Simulation summary

We ran ωB97X-D3(BJ) on an intermediate of the gas-phase ligand exchange Sc(Me-amd)Cp2 + Si2H6 → ScHCp2 + CH3NC(CH3)N(CH3)SiH2SiH3 (singlet, with both the old and the new bonds; Me-amd: N,N'-dimethylacetamidinate) and found that its interatomic distance R(Sc-N) for the bond cleaved during the reaction is 2.19 angstrom, its Sc-N MBO (bond broken on reaction) is 0.57, its interatomic distance R(Si-H) for the bond cleaved during the reaction is 1.53 angstrom, its Si-H MBO (bond broken on reaction) is 0.64, its r_Sc–H (bond formed during the reaction) is 1.98 angstrom and its Mayer bond order for the scandium–hydrogen bond established in the course of the reaction is 0.31.